Simulation summary

antipolar Pbca HfO2 co-doped with 12.5% V on the cation sublattice and 6.25% N on the anion sublattice (stress-free, one quasi-random Hf28V4O60N4 cell) was studied in r2SCAN+rVV10, where its effective CN of V equals 3.7, its average bond length lav of V equals 1.852 Å, its effective CN of Hf equals 6.8, its average bond length lav of Hf equals 2.129 Å, its effective CN of O equals 3.4 and its average bond length lav of O equals 2.119 Å.